PdCu3Au7 (space group P3m1)
functional: r²SCAN
interband ε2 (0.5 eV): 61
interband ε2 (0.75 eV): 27
interband ε2 (1 eV): 19
interband ε2 (1.25 eV): 15
interband ε2 (1.5 eV): 14
interband ε2 (2 eV): 12

TaPdAu4 (space group C2/m)
functional: r²SCAN
interband ε2 (0.5 eV): 48
interband ε2 (0.75 eV): 33
interband ε2 (1 eV): 25
interband ε2 (1.25 eV): 23
interband ε2 (1.5 eV): 25
interband ε2 (2 eV): 19

Pd₆CaSb₄ (space group P6̄m2, no. 187)
functional: r²SCAN
interband ε2 (3 eV): 10
interband ε2 (5 eV): 7.3

Zn₂AuZr₂ (space group C2/m, no. 12)
functional: r²SCAN
interband ε2 (3 eV): 11
interband ε2 (5 eV): 9.2

Zn₁₁IrY (space group C2/m, no. 12)
functional: r²SCAN
interband ε2 (3 eV): 16
interband ε2 (5 eV): 6.8

Ni₂₀Mg₃B₆ (space group Fm3̄m, no. 225)
functional: r²SCAN
interband ε2 (0.5 eV): 93
interband ε2 (0.75 eV): 99
interband ε2 (1 eV): 51
interband ε2 (1.25 eV): 34
interband ε2 (1.5 eV): 31
interband ε2 (2 eV): 17

TbZn3 (space group Pnma)
functional: r²SCAN
interband ε2 (0.5 eV): 59
interband ε2 (0.75 eV): 44
interband ε2 (1 eV): 40
interband ε2 (1.25 eV): 35
interband ε2 (1.5 eV): 27
interband ε2 (2 eV): 20

Sn₂Rh₂La (space group I4/mmm, no. 139)
functional: r²SCAN
interband ε2 (0.5 eV): 50
interband ε2 (0.75 eV): 33
interband ε2 (1 eV): 26
interband ε2 (1.25 eV): 18
interband ε2 (1.5 eV): 17
interband ε2 (2 eV): 15

Ga₃AgSc₄ (space group P4/mmm, no. 123)
functional: r²SCAN
interband ε2 (0.5 eV): 30
interband ε2 (0.75 eV): 16
interband ε2 (1 eV): 23
interband ε2 (1.25 eV): 37
interband ε2 (1.5 eV): 30
interband ε2 (2 eV): 21

Zn₂IrSc (space group I4/mmm, no. 139)
functional: r²SCAN
interband ε2 (0.5 eV): 4.3
interband ε2 (0.75 eV): 2.0
interband ε2 (1 eV): 1.8
interband ε2 (1.25 eV): 3.2
interband ε2 (1.5 eV): 7.4
interband ε2 (2 eV): 14

NiZrP₂ (space group P4/nmm, no. 129)
functional: r²SCAN
interband ε2 (3 eV): 17
interband ε2 (5 eV): 9.9

Ti₃SiC₂ (titanium carbosilicide) (space group P6₃/mmc, no. 194)
functional: r²SCAN
interband ε2 (0.5 eV): 22
interband ε2 (0.75 eV): 17
interband ε2 (1 eV): 21
interband ε2 (1.25 eV): 28
interband ε2 (1.5 eV): 26
interband ε2 (2 eV): 21

Zr2Ni3Zn (space group P63/mmc)
functional: r²SCAN
interband ε2 (0.5 eV): 76
interband ε2 (0.75 eV): 56
interband ε2 (1 eV): 64
interband ε2 (1.25 eV): 49
interband ε2 (1.5 eV): 35
interband ε2 (2 eV): 30

Zn₂AgCu₂ (space group C2/m, no. 12)
functional: r²SCAN
interband ε2 (0.5 eV): 31
interband ε2 (0.75 eV): 27
interband ε2 (1 eV): 24
interband ε2 (1.25 eV): 11
interband ε2 (1.5 eV): 5.0
interband ε2 (2 eV): 2.4

YZrRh2 (space group P4/mmm)
functional: r²SCAN
interband ε2 (3 eV): 11
interband ε2 (5 eV): 11

Zn₄Cu₄Sr (space group I4/m, no. 87)
functional: r²SCAN
interband ε2 (0.5 eV): 101
interband ε2 (0.75 eV): 56
interband ε2 (1 eV): 36
interband ε2 (1.25 eV): 25
interband ε2 (1.5 eV): 18
interband ε2 (2 eV): 9.2

Zn₉Rh₂Ca (space group I4₁/amd, no. 141)
functional: r²SCAN
interband ε2 (3 eV): 12
interband ε2 (5 eV): 4.9

Ir2Ga (space group Cmc21)
functional: r²SCAN
interband ε2 (3 eV): 19
interband ε2 (5 eV): 9.0

PtNiLaSb₂ (space group P4/nmm, no. 129)
functional: r²SCAN
interband ε2 (0.5 eV): 58
interband ε2 (0.75 eV): 47
interband ε2 (1 eV): 30
interband ε2 (1.25 eV): 18
interband ε2 (1.5 eV): 21
interband ε2 (2 eV): 16

AgPtLa₂ (space group P4/mmm, no. 123)
functional: r²SCAN
interband ε2 (0.5 eV): 36
interband ε2 (0.75 eV): 21
interband ε2 (1 eV): 13
interband ε2 (1.25 eV): 11
interband ε2 (1.5 eV): 9.6
interband ε2 (2 eV): 15

CuIr₃Sr₂Sb₄ (space group P4̄m2, no. 115)
functional: r²SCAN
interband ε2 (0.5 eV): 55
interband ε2 (0.75 eV): 41
interband ε2 (1 eV): 27
interband ε2 (1.25 eV): 21
interband ε2 (1.5 eV): 17
interband ε2 (2 eV): 8.6

Ag₄OF₂ (space group I4/mmm, no. 139)
functional: r²SCAN
interband ε2 (0.5 eV): 0.00
interband ε2 (0.75 eV): 0.00
interband ε2 (1 eV): 0.00
interband ε2 (1.25 eV): 0.00
interband ε2 (1.5 eV): 0.04
interband ε2 (2 eV): 1.9

Sn₃NiZr₅ (space group P6₃/mcm, no. 193)
functional: r²SCAN
interband ε2 (3 eV): 14
interband ε2 (5 eV): 11

Al₂Ni₂La (space group Fddd, no. 70)
functional: r²SCAN
interband ε2 (3 eV): 10
interband ε2 (5 eV): 8.0

Zn₄RuMg (space group Immm, no. 71)
functional: r²SCAN
interband ε2 (0.5 eV): 19
interband ε2 (0.75 eV): 20
interband ε2 (1 eV): 14
interband ε2 (1.25 eV): 22
interband ε2 (1.5 eV): 18
interband ε2 (2 eV): 18

Ga₃Ge (space group Fm3̄m, no. 225)
functional: r²SCAN
interband ε2 (0.5 eV): 71
interband ε2 (0.75 eV): 27
interband ε2 (1 eV): 56
interband ε2 (1.25 eV): 82
interband ε2 (1.5 eV): 59
interband ε2 (2 eV): 19

CuSbS (space group Pnma)
functional: r²SCAN
interband ε2 (0.5 eV): 3.9
interband ε2 (0.75 eV): 7.4
interband ε2 (1 eV): 6.1
interband ε2 (1.25 eV): 7.0
interband ε2 (1.5 eV): 6.4
interband ε2 (2 eV): 11

Ni₂CaSiP (space group P4/nmm, no. 129)
functional: r²SCAN
interband ε2 (0.5 eV): 48
interband ε2 (0.75 eV): 32
interband ε2 (1 eV): 24
interband ε2 (1.25 eV): 20
interband ε2 (1.5 eV): 13
interband ε2 (2 eV): 9.6

YPd2B2C (space group I4/mmm)
functional: r²SCAN
interband ε2 (3 eV): 13
interband ε2 (5 eV): 6.8

PdMg₂Ba₂ (space group C2/c, no. 15)
functional: r²SCAN
interband ε2 (0.5 eV): 69
interband ε2 (0.75 eV): 42
interband ε2 (1 eV): 32
interband ε2 (1.25 eV): 22
interband ε2 (1.5 eV): 17
interband ε2 (2 eV): 12

Zn₃RhCa₂Ge₄ (space group P4̄m2, no. 115)
functional: r²SCAN
interband ε2 (3 eV): 12
interband ε2 (5 eV): 8.3

Zr₂PS (space group R3m, no. 160)
functional: r²SCAN
interband ε2 (3 eV): 5.7
interband ε2 (5 eV): 9.7